Simulation summary

Crystal, System, Theory, Remark, Result
amorphous SiO₂ surface with an OH density of 4.1 nm⁻², "reaction O-[C4H12NSi]* + Hf(OiPr)4 → O-Hf(OiPr)3* + [C4H12NSi]OiPr (Hf(OiPr)4 = tetraisopropoxohafnium) at a full inhibitor layer of bis(dimethylamino)dimethylsilane (bound by SiMe2(NMe2)2 + H* → SiC4H12N* + C2H7N; 2.1 per nm²), lateral cell area: 1.45 nm²", r2SCAN+rVV10, an unconfirmed saddle; one patch of a glass that a learned potential made; the slab has a lower form, "Bader atomic charge of the Si atom taking part in the reaction, at the transition state 3.09 e; Bader atomic charge of the Hf atom taking part in the reaction, at the transition state 2.66 e"
a-Si₃N₄ surface bearing 4.3 NH₂ groups and 4.3 NH groups per nm², "reaction [C3H4F3S]* + MoCl5 → Cl* + [C3H4F3S]MoCl4 at a full inhibitor layer of CF3C2H4SH (bound by CF3C2H4SH + NH2* → C3H4SF3* + NH3; 3.4 per nm²), less one molecule per cell,, lateral cell area: 1.16 nm²", r2SCAN+rVV10, one patch of a glass that a learned potential made; the reference layer relaxed to a lower form; the slab has a lower form, "Bader atomic charge of the Si atom taking part in the reaction, at the transition state 2.94 e; Bader atomic charge of the S atom taking part in the reaction, at the transition state -0.41 e; Bader atomic charge of the Mo atom taking part in the reaction, at the transition state 2.03 e; Bader atomic charge of the Cl atom taking part in the reaction, at the transition state -0.57 e"